Compound; Symmetry; Theory; Result
K2NaUBr8; P2/m; r²SCAN+U; "electron DOS mass mde 7.9 mₑ; effective conduction band density of states (300 K) 5.5e+20 per cm³; energy separation to the next conduction band of the same spin 0.00 eV; energy separation to the opposite-spin conduction band minimum 0.65 eV; valence-band hole effective mass 8.6 mₑ; mh* (DOS) 9.2 mₑ"
monoclinic Na3CeNp2Te6; C2/m; r²SCAN+rVV10; magnetic moment 0.8 μB per atom